Crystal; Space group; System; Theory; Remark; Vacancy-induced Δμ_tot [Bohr magnetons]
Cd2SeTe2Zn; Cmc2_1; neutral vacancy on the Se sublattice; r²SCAN+rVV10; -; 0.00
Ge2Ho3Si3; P-62c; neutral vacancy on the Si sublattice; DFT-r2SCAN; 4f moments left out; 0.00
K2Zn2Mo3O12; P21/c; neutral Zn vacancy; r²SCAN+U; -; 0.00
Ba2Li3N4Ta; C2/c; neutral vacancy on the N sublattice; r²SCANh; -; 1